Computed values

optB88-vdW//rev-vdW-DF2 predicts that the reaction CH3NH* → CH3N* + H* on Ni/Si-terminated NiSi(010) (axes b < a < c) (remark: not checked against measurements) has a reaction energy (each species adsorbed separately) of -0.30 eV. r2SCAN+rVV10 gives the reaction [CHO2]* + Ru(EtCp)2 → EtCp* + [CHO2]Ru(EtCp) (Ru(EtCp)2 = bis(ethylcyclopentadienyl)ruthenium) at a full inhibitor layer of HCOOH (bound by HCOOH + OH* → CHO2* + H2O; 4.1 per nm²), less one molecule per cell, on amorphous SiO2 with 4.1 OH per nm² (1.45 nm² cell) (remark: not checked against measurements; one patch of a glass that a learned potential made; the separated products may be too high; the slab has a lower form) a reaction energy (from the separated reactants to the separated products) of 2.56 eV. r2SCAN+rVV10 gives the reaction Ru(tmm)(CO)3 → C7H5O3Ru* + H* (by C-H scission; Ru(tmm)(CO)3 = tricarbonyl(trimethylenemethane)ruthenium) at a full inhibitor layer of pyridine (bound by pyridine → C5H4N* + ½ H2; 4.7 per nm²), less one molecule per cell, on W(110) (clean surface) (1.48 nm² surface unit cell) (remark: not checked against measurements; the inhibitors move aside, over an unknown barrier) a reaction energy (from the separated reactants to the adsorbed products) of -1.02 eV. rev-vdW-DF2//r2SCAN+rVV10 predicts that the reaction AsCl3(g) → AsCl2* + Cl* (dissociative adsorption) at the two atoms of one dimer (bare Si and bare Si) on Si(001)-(2×1) with all other surface sites capped by Cl (surface cell area 2.36 nm²) (remark: not checked against measurements) has a reaction energy (from the separated reactants to the product) of -2.54 eV. rev-vdW-DF2 gives the reaction between adsorbed acetylacetonate and adsorbed atomic oxygen forming CH3C(O)CHC(CH2)O* and OH* on Ru(0001) (acac: acetylacetonate) (remark: not checked against measurements) a reaction energy (each species adsorbed separately) of 0.19 eV. rev-vdW-DF2 predicts that *H2O2 + *Cl → *OOH + *HCl on Ir(111) (remark: not checked against measurements) has a reaction energy (each species adsorbed separately) of 1.13 eV. rev-vdW-DF2 gives the elementary step C2H2_ad → 2 CH_ad on Al-terminated Al3Ta(110) (remark: not checked against measurements) a reaction energy (each species adsorbed separately) of 0.13 eV. rev-vdW-DF2 predicts that the reaction Ni(PF3)* → Ni* + PF3* on Ni-terminated δ-Ni2Si(100) (axes b < a < c) (remark: this method puts whole depositions too far uphill) has a reaction energy (each species adsorbed separately) of 0.00 eV. RPBE//r2SCAN+rVV10 predicts that the reaction O-H* + O-Zr(NMe2)3* → (O)2Zr(NMe2)2* + HNMe2 (later ligand exchange; following O-H* + Zr(NMe2)4 → O-Zr(NMe2)3* + HNMe2; the grafted Zr is bonded to two O of the surface) on monoclinic ZrO2(-111) with a bridging hydroxyl coverage of 4.5 OH/nm² (surface cell area 1.33 nm²) (remark: not checked against measurements) has a reaction energy (to the separated products, at the best site found) of -0.36 eV and a reaction energy (to the adsorbed products, before desorption) of 0.17 eV. r2SCAN+rVV10//rev-vdW-DF2 gives the reaction CuO(dmap)* → Cu(dmap)* + O* on Cu(111) (dmap: 1-dimethylamino-2-propoxide) (remark: this method puts whole depositions too far uphill) a reaction energy (each species adsorbed separately) of 0.22 eV. rev-vdW-DF2//r2SCAN+rVV10 predicts that the reaction N-H* + Hf(OiPr)4 → N-Hf(OiPr)3* + iPrOH (Hf(OiPr)4 = tetraisopropoxohafnium) on amorphous Si3N4 film surface with NH2 and NH site densities of 4.3 and 4.3 nm⁻², respectively (2.33 nm² surface unit cell) (remark: not checked against measurements; its edge-sharing tetrahedra may be unusually reactive; one patch of a glass that a learned potential made; the slab has a lower form) has a reaction energy (from the separated reactants to the adsorbed products) of -0.95 eV, a reaction energy (from the separated reactants to the separated products) of -0.42 eV and a desorption energy of the gaseous product of 0.52 eV. optB88-vdW//rev-vdW-DF2 gives SiHF(ads) → SiH(ads) + F(ads) on Si-terminated tetragonal MoSi2(112) (remark: not checked against measurements; the surface itself rearranges) a reaction energy (each species adsorbed separately) of -0.26 eV. rev-vdW-DF2 predicts that H atom transfer from adsorbed SiH2Cl to the Si-terminated Mo5Si3(110) surface, leaving SiHCl* (remark: not checked against measurements) has a reaction energy (each species adsorbed separately) of -0.06 eV. optB88-vdW//rev-vdW-DF2 gives the reaction CCCCC* → CCC* + C2* on Mo(321) (remark: not checked against measurements) a reaction energy (each species adsorbed separately) of -0.60 eV. HSE06-D3(BJ)//r2SCAN+rVV10 gives the reaction O-H* + Ta(NMe2)5 → O-Ta(NMe2)4* + HNMe2 (first ligand exchange) on hydroxylated α-Al2O3(0001), with 15.3 bridging OH per nm² (1.37 nm² cell) (remark: not checked against measurements; other bonds change too) a reaction energy (from the separated reactants to the separated products) of -0.42 eV. rev-vdW-DF2 gives the elementary step TiCl4* + AlCl3* → AlCl4* + TiCl3* on the Al-terminated (110) surface of γ-TiAl (remark: this method puts whole depositions too far uphill) a reaction energy (each species adsorbed separately) of 0.73 eV. r2SCAN+rVV10 predicts that the reaction BuPO3H2 → PC4H11O3(H)* (in which the surface's O-H bond parts, with what it took from the surface in brackets; BuPO3H2 = butylphosphonic acid) on amorphous WO3 with 4.1 × 10¹⁴ OH/cm² (model of W native oxide) (1.46 nm² surface unit cell) (remark: not checked against measurements; one patch of a glass that a learned potential made) has a reaction energy (from the separated reactants to the adsorbed products) of -1.71 eV. ωB97M-V//r2SCAN+rVV10 predicts that the reaction Ru(dmbd)(CO)2* + H2 → Ru(dmbd)(CO)(H2)* + CO on amorphous HfO2 with 6.7 OH per nm², carrying the product of Ru(dmbd)(CO)3 → Ru(dmbd)(CO)2* + CO (1.19 nm² cell) (remark: not checked against measurements; one patch of a glass that a learned potential made; the precursor's own reaction is doubtful) has a reaction energy (from the separated reactants to the adsorbed products) of 0.79 eV, a reaction energy (from the separated reactants to the separated products) of 0.98 eV and a desorption energy of the gaseous product of 0.20 eV. RPBE//r2SCAN+rVV10 predicts that the reaction SiMe3(NMe2) → SiC4H12N* + CH3* (SiMe3(NMe2) = (dimethylamino)trimethylsilane) on bare WC(0001), ending in W (0.88 nm² surface unit cell) (remark: not checked against measurements) has a reaction energy (from the separated reactants to the adsorbed products, with the surface annealed) of -0.62 eV. RPBE//rev-vdW-DF2 gives the reaction Ru(dmbd)(CO)3* → Ru(CO)3* + dmbd* on Al-terminated RuAl(100) (dmbd: 2,3-dimethylbutadiene) (remark: this method puts whole depositions too far uphill) a reaction energy (each species adsorbed separately) of -2.89 eV. RPBE//rev-vdW-DF2 gives the splitting of an adsorbed C2H4 molecule into 2 CH2 adspecies on Co/Si-terminated CoSi(100) (remark: not checked against measurements) a reaction energy (each species adsorbed separately) of 0.70 eV. optB88-vdW//rev-vdW-DF2 gives the reaction Ta((CH3)3CN)(N(CH3)2)* → Ta((CH3)3CN)* + N(CH3)2* on Si-terminated TaSi2(10-12) (remark: this method puts whole depositions too far uphill) a reaction energy (each species adsorbed separately) of 0.47 eV. RPBE//rev-vdW-DF2 gives the decomposition SiCl3F* → SiCl2F* + Cl* over Si-terminated IrSi(011), indexed with b < a < c (remark: not checked against measurements) a reaction energy (each species adsorbed separately) of -1.34 eV. rev-vdW-DF2 gives CH3CNC(ads) → CH2CNC(ads) + H(ads) on the Rh(111) surface (remark: not checked against measurements) a reaction energy (each species adsorbed separately) of -0.05 eV. rev-vdW-DF2//r2SCAN+rVV10 predicts that the etch step CCl4(g) → CCl (on 4 Ti) + 3 Cl (each on 3 Ti) (CCl4 breaking its C-Cl bond) on clean Ti(0001) slab (surface unit cell of 1.19 nm²) (remark: not checked against measurements; its electronic state is in doubt; r2SCAN+rVV10's magnetism here may be an artefact) has a reaction energy (from the separated reactants to the product) of -11.36 eV. ωB97M-V//r2SCAN+rVV10 gives the reaction O-H* + MoO2Cl2 → O-MoO2Cl* + HCl on 4H-SiC(0001), with one OH on each top Si atom (0.98 nm² cell) (remark: not checked against measurements; on the hexagonally stacked one of this polytype's two terraces) a reaction energy (from the separated reactants to the adsorbed products) of -0.74 eV, a reaction energy (from the separated reactants to the separated products) of -0.39 eV and a desorption energy of the gaseous product of 0.35 eV. HSE06-D3(BJ)//r2SCAN+rVV10 with a ωB97M-V cluster correction gives the etch step (*Ge)(*GeCl)(*Si)SiCl + H(g) → (*Ge)(*Si)SiHCl + *GeCl• (H• breaking the Si-Ge dimer bond, from the Si side) on Si0.5Ge0.5(100)-(2×1), with one Cl on each dimer atom (surface unit cell of 1.22 nm²) (remark: not checked against measurements; one random arrangement of the alloy) a reaction energy (from the separated reactants to the product) of -1.39 eV. RPBE//rev-vdW-DF2 predicts that the reaction N(CH3)2* → CH3NCH2* + H* on Si-terminated C54-TiSi2(111) precovered with 8.8 Si per nm² (1.36 nm² cell) (remark: not checked against measurements) has a reaction energy (each species adsorbed separately) of 0.73 eV. r2SCAN+rVV10 predicts that the reaction Mg-O + H2O → Mg-OH + H-O of one molecule with one Mg-O bond in amorphous CaMgSi2O6 (mean over 3 typical bonds) (remark: this method missed its lab check on reaction energies; a learned potential made the glass; the search is unsure in glasses with a metal; at some sites the attacked bond doesn't fully break) has a reaction energy (from the free gas and the empty glass, negative if favourable) of 0.49 eV. r2SCAN on r2SCAN+rVV10 geometries predicts that the reaction Si-O + HBr → Si-Br + H-O of one molecule with one Si-O bond in organosilicate glass (SiCOH) with one methyl group to each Si (modelled as Si22C22O33H66) (at one 1.64 Å bond picked for a low transition state, with the attacked Si bonded to O at 1.61, O at 1.64, O at 1.64 and C at 1.84 Å, and the leaving O to 2 Si at an angle of 127° to the bond) (remark: the same calculation in r2SCAN+rVV10 missed its lab check on reaction energies; the glass is a bond-switching model) has a reaction energy (from the free gas and the empty glass, negative if favourable) of 0.48 eV. RPBE//rev-vdW-DF2 gives the reaction AlCpI2* → AlI2* + (Cp)* on Al/Ni-terminated NiAl(110) (remark: this method puts whole depositions too far uphill) a reaction energy (each species adsorbed separately) of 0.13 eV. HSE06-D3(BJ)//r2SCAN+rVV10 gives the reaction O-H* + ZrCp(NMe2)3 → O-Zr(C5H5)(NMe2)2* + HNMe2 (first ligand exchange) on hydroxylated wurtzite ZnO(0001) with 5.6 bridging OH/nm² (surface cell area 1.08 nm²) (remark: not checked against measurements; other bonds change too; the polar slab has an unscreened field) a reaction energy (from the separated reactants to the separated products) of -2.37 eV, a reaction energy (from the separated reactants to the adsorbed products, before desorption) of -2.63 eV and a desorption energy of the gaseous product of 0.26 eV.